* 4Hb-TaS2 in P63/mmc, Sb substituting for S (site 1 of 2), 1 in 24: HSE03 electronic density of states near the Fermi level (within about 0.4 eV) 0.449 states/eV per atom
* NiAuSnSb, (11-20)-oriented film, about 10 Å thick (on the ordered crystal's own axes), with Ge for the outermost Sn: SG4 electronic density of states near the Fermi level (within about 0.2 eV) 0.535 states/eV per atom
* Rb3K2AgSb2 in R-3m, no. 166, (11-20)-oriented surface, 9.1 Å film: PBEsol surface energy σ 0.33 J m⁻²
* Ni2PtF8 in C2/m, no. 12, (001)-oriented surface, 4.2 Å film: r²SCAN+rVV10 (remark: not the ground state) surface energy σ 0.38 J m⁻²
* HfZrAg in P4/nmm, no. 129, (100)-oriented surface, 7.7 Å film: r²SCAN average nearest-neighbor distance ⟨dNN⟩ 2.962 Å, vertical distance between the film's topmost and bottommost nuclei 6.104 Å, smallest interatomic separation 2.860 Å
* In3NP2 in Cmc21, no. 36, (110)-oriented surface, 3.8 Å film: N12 (remark: doubtful: it includes the strain energy of another functional's geometry) surface energy σ 0.41 J m⁻²
* CdHg3S2Te2 in R3m, no. 160, (11-20)-oriented surface, 10.9 Å film: LDA ionization potential 5.37 eV
* TaIrCo4 in F-43m, no. 216, Rh atom occupying a Co lattice site, 1 in 16: HSE06 total spin magnetic moment of the cell 30.95 Bohr magnetons, largest local magnetic moment (spin contribution) 2.137 Bohr magnetons
* ZnSnO3 in Pnc2, (010) surface, 3.9 Å film: r²SCAN ionization potential 6.37 eV
* Nb4B2SnSe in Amm2: r²SCAN volume per atom 15.8 A^3/atom
* Zr3C2Sn in P63/mmc, no. 194, neutral vacancy on the Zr sublattice (6-fold site), 36-atom cell, from the pure elements: r²SCAN E_f 7.12 eV
* Cs2NpBr6 in Fm-3m, no. 225: PET-OMat-S (machine-learned potential) volume per atom 41.6 A^3/atom
* Mg3La3PdAu2 in P-62m, no. 189, (10-10)-oriented surface, 6.7 Å film: r²SCAN surface energy σ 1.05 J m⁻²
* cesium hexafluoroaurate(V) in R-3m, no. 166, (11-20)-oriented surface, 8.1 Å film: HSE06 electron affinity (EA) 5.69 eV
* dicobalt boride in I4/mcm, no. 140, Sc atom occupying a Co lattice site, 1 in 16: HSE06 (remark: doubtful: the cell isn't fully relaxed) electronic density of states near the Fermi level (within about 0.4 eV) 0.237 states/eV per atom, spin polarization P close to the Fermi level 6.71 %, total spin magnetic moment of the cell 20.52 Bohr magnetons, largest local magnetic moment (spin contribution) 1.900 Bohr magnetons
* Ti4ZnN2 in Cmcm, neutral Ti vacancy (3-fold site), 42-atom cell: SCAN+rVV10 electronic density of states near the Fermi level (within about 0.4 eV) 0.475 states/eV per atom